Calculated properties

According to HSE06 hybrid DFT, the Ge dangling bond backed by Si_2Ge, with added Cl, in the interface region of SiO₂ on a strain-relaxed Si₀.₂₅Ge₀.₇₅(001) substrate (0.9 Å into the Si0.25Ge0.75 from interface 1) (remark: one site in one model; shallow levels aren't counted; a lower structure may be missing) has a stable charge across the gap of Si0.25Ge0.75 of 0.00 e.